DFT results

CaBi2NiO6 in P21/c by r2SCAN+U shifted to the HSE06 gap → refractive index n for 589 nm light polarised normal to (001) 2.89, real part of the refractive index for E ∥ b at 589 nm 3.12, index of refraction for a-polarized light (589 nm) 3.25
PdPBr3 in C2/m by r2SCAN+rVV10 shifted to the HSE06 gap → 589 nm index of refraction with vibration direction approximately normal to (100) 2.17, real part of the refractive index for E ∥ b at 589 nm 2.36, n (λ = 589 nm, E at 8° to c) 2.56
NaCu2F6 in C2/m by r2SCAN shifted to the HSE06 gap → real part of the refractive index for E ∥ b at 589 nm 0.67, refractive index n for 589 nm light polarised normal to (001) 1.61, index of refraction for a-polarized light (589 nm) 1.67
K4ScNp3S8 in R-3m by r2SCAN+rVV10 shifted to the HSE06 gap → n_⊥c (λ = 589 nm) 3.16, refractive index along the c axis at 589 nm 2.26